Calculated properties

r2SCAN+rVV10 predicts that CsRbGd2S4 (P-6m2) has an E_form of -2.14 eV atom⁻¹.

r²SCAN predicts that Y4IrPd3 (P4/mmm) has an E_form of -0.89 eV atom⁻¹.